Within DFT (PBE), α-WP<sub>2</sub> (3 GPa) is found to have a density of states within about 0.2 eV of the Fermi level of 0.283 states/eV per atom.
LiAuCu (Imma) was studied in LAK, where its density of states within about 0.2 eV of the Fermi level equals 0.275 states/eV per atom.
ZrMoN<sub>2</sub> (zirconium molybdenum nitride) (P-3m1) (-2% uniaxial deformation along [1-100]) was studied in DFT-LDA, where its density of states within about 0.2 eV of the Fermi level equals 0.300 states/eV per atom, its mean Fermi velocity equals 3.588 10⁵ m/s, its energy relative to the unstrained cell equals 5.330 meV/atom and its uniaxial stress, positive in tension equals -8.049 GPa.
ZrHfS<sub>4</sub> (zirconium hafnium sulfide) (P-6m2) was studied in DFT-LDA (remark: doubtful), where its density of states within about 0.2 eV of the Fermi level equals 0.211 states/eV per atom.
CaMgSn<sub>2</sub> intermetallic (P4/mmm) was studied in LAK, where its density of states within about 0.2 eV of the Fermi level equals 0.399 states/eV per atom.
A sheet of ZrSnSe<sub>4</sub> (zirconium tin selenide) (+2% in-plane biaxial strain) was studied in MS2, where its density of states within about 0.2 eV of the Fermi level equals 0.150 states/eV per atom.
Within DFT (r2SCAN), Ti2S3Se (P3m1) is found to have a density of states within about 0.2 eV of the Fermi level of 0.153 states/eV per atom.
Rb<sub>2</sub>SbBr<sub>6</sub> (Fm-3m) was studied in DFT (PBEsol), where its density of states within about 0.2 eV of the Fermi level equals 0.319 states/eV per atom.
PtPdSi (platinum palladium silicide) (P3m1) (applied [1-100]–[0001] shear of +1.5%) was studied in DFT (PBEsol), where its density of states within about 0.2 eV of the Fermi level equals 0.281 states/eV per atom.
A15 IrTi<sub>3</sub> (-2.4% uniaxial deformation along [111]) was studied in DFT (r2SCAN), where its density of states within about 0.2 eV of the Fermi level equals 1.139 states/eV per atom, its energy relative to the unstrained cell equals -1.490 meV/atom and its uniaxial stress, positive in tension equals -0.576 GPa.
YTe (yttrium telluride) (P-6m2) ((0001)-plane biaxial strain: +2.25%) was studied in DFT (PBE), where its density of states within about 0.2 eV of the Fermi level equals 1.399 states/eV per atom, its mean Fermi velocity equals 2.589 10⁵ m/s, its energy relative to the unstrained cell equals 8.488 meV/atom and its mean in-plane stress, positive in tension equals 2.066 GPa.
body-centered cubic K was studied in DFT (PBE), where its density of states within about 0.2 eV of the Fermi level equals 0.746 states/eV per atom, its mean Fermi velocity equals 8.349 10⁵ m/s, its Drude plasma energy (mean over directions) equals 4.176 eV and its resistivity times mean free path, ρλ (mean over directions) equals 22.28 10⁻¹⁶ Ω m². As measured, it has a plasma energy of 3.9 eV.